DFT results

Within r2SCAN, interstitial Cu near the interface of amorphous HfO2 on amorphous In3GaZn2O8 (0.5 Å into the amorphous In3GaZn2O8 from interface 2, bonded to 4 O + 1 Zn at charge +3, bonded to 2 O + 1 Zn at charge +1) (remark: one site in one model; one charge is only metastable; the glass itself may hold the carrier; includes a wider rearrangement of the stack) is found to have a transition level above valence band of amorphous In3GaZn2O8 (+2/+1) of 1.40 eV.

interstitial oxygen near the interface between amorphous Al₂O₃ and the underlying amorphous In₃GaZn₂O₈ (2.9 Å into the amorphous Al2O3 from interface 2, bonded to 2 Al + 1 In at charge +2, bonded to 2 Al + 1 Zn at charge -2) was studied in HISS (remark: one site in one model; a metastable level in HSE06; includes a wider rearrangement of the stack; not converged with the cell's size; its depth differs with its charge; the same calculation in HSE06 missed its lab check), where its transition level above valence band of amorphous In3GaZn2O8 (-1/-2) equals 1.22 eV.